Calculated properties

| Compound | Symmetry | Theory | Remark | Self-trapping energy EST for electrons [eV] |
|---|---|---|---|---|
| Li2ZrO3 | Cmmm, No. 65 | DFT-r2SCAN | no self-trapped carrier was found | 0.00 |
| MoO3 | Pmc21, No. 26 | DFT-r2SCAN | no self-trapped carrier was found | 0.00 |